Simulation summary

[r²SCAN] ScZn2 [P-62m]: absorption of a small sphere in water (400 to 700 nm) = 19 μm²/μm³, absorption of a small sphere in water (700 to 1350 nm) = 5.1 μm²/μm³
[r²SCAN] WMo₂Cr intermetallic [P4mm]: absorption of a small sphere in water (400 to 700 nm) = 9.0 μm²/μm³, absorption of a small sphere in water (700 to 1350 nm) = 4.0 μm²/μm³
[r²SCAN] zirconium thallium hydride Zr₆Tl₂H [Fm-3m]: absorption of a small sphere in water (400 to 700 nm) = 17 μm²/μm³, absorption of a small sphere in water (700 to 1350 nm) = 4.6 μm²/μm³
[r2SCAN+rVV10] As1 Se2 Te3 Y6 [C2/m]: absorption of a small sphere in water (400 to 700 nm) = 24 μm²/μm³, absorption of a small sphere in water (700 to 1350 nm) = 12 μm²/μm³
[r²SCAN] cobalt gallium germanide CoGaGe [F-43m]: absorption of a small sphere in water (400 to 700 nm) = 16 μm²/μm³, absorption of a small sphere in water (700 to 1350 nm) = 6.8 μm²/μm³
[r²SCAN] Au1 Hf4 N2 S1 [P-6m2]: absorption of a small sphere in water (400 to 700 nm) = 19 μm²/μm³, absorption of a small sphere in water (700 to 1350 nm) = 3.9 μm²/μm³
[r²SCAN] barium copper silicide BaCuSi [P2₁3]: absorption of a small sphere in water (400 to 700 nm) = 16 μm²/μm³, absorption of a small sphere in water (700 to 1350 nm) = 6.2 μm²/μm³
[r²SCAN] gold silicide AuSi [C2/m]: absorption of a small sphere in water (400 to 700 nm) = 8.1 μm²/μm³, absorption of a small sphere in water (700 to 1350 nm) = 1.7 μm²/μm³